Simulation summary

cubic O6SeSr2Zn (space group Fm-3m, cubic) | DFT-r2SCAN | ρ 5.96 g/cm3 | ΔE vs. competing phases 49 meV atom⁻¹ | E_coh 4.46 eV per atom
monoclinic C2FIn3 (space group Pm, monoclinic) | DFT-r2SCAN | ρ 5.53 g/cm3 | E_coh 4.48 eV per atom | density of states at the Fermi level 0.18 per eV per atom
LaScC2 (space group Pnma) | r2SCAN+rVV10 | ρ 5.61 g/cm3 | ΔE vs. competing phases 116 meV atom⁻¹ | E_coh 6.32 eV per atom | density of states at the Fermi level 0.15 per eV per atom
orthorhombic O4PdSc2 (space group Cmce, orthorhombic) | DFT-r2SCAN | ρ 5.06 g/cm3 | ΔE vs. competing phases 97 meV atom⁻¹ | E_coh 6.19 eV per atom
triclinic CCo7O24P6 (space group P-1, triclinic) | r2SCAN+U | ρ 3.94 g/cm3 | ΔE vs. competing phases 26 meV atom⁻¹
Li10Ni7Co3O20 (space group C2/m) | r2SCAN+U | ρ 4.91 g/cm3 | ΔE vs. competing phases 11 meV atom⁻¹
monoclinic Al3Au2Si5 (space group P2/c, monoclinic) | DFT-r2SCAN | ρ 5.29 g/cm3 | ΔE vs. competing phases 50 meV atom⁻¹ | E_coh 4.27 eV per atom | density of states at the Fermi level 0.16 per eV per atom
trigonal Se6SnW2 (space group P3, trigonal) | r2SCAN+rVV10 | ρ 7.57 g/cm3 | ΔE vs. competing phases 12 meV atom⁻¹ | E_coh 4.60 eV per atom | density of states at the Fermi level 0.04 per eV per atom
Nb2FeCo2Sb3 (space group R3m) | DFT-r2SCAN | ρ 7.71 g/cm3 | ΔE vs. competing phases 212 meV atom⁻¹ | E_coh 4.43 eV per atom | density of states at the Fermi level 0.23 per eV per atom
hexagonal HfLa2O4 (space group P63/mmc, hexagonal) | DFT-r2SCAN | ρ 7.74 g/cm3 | ΔE vs. competing phases 207 meV atom⁻¹ | E_coh 6.93 eV per atom | density of states at the Fermi level 0.42 per eV per atom
triclinic Au2O3SSe3 (space group P1, triclinic) | r2SCAN+rVV10 | ρ 6.71 g/cm3 | ΔE vs. competing phases -13 meV atom⁻¹ | E_coh 3.61 eV per atom
hexagonal FeRu4Si (space group P-6m2, hexagonal) | DFT-r2SCAN | ρ 10.27 g/cm3 | ΔE vs. competing phases 270 meV atom⁻¹ | E_coh 5.79 eV per atom | density of states at the Fermi level 0.74 per eV per atom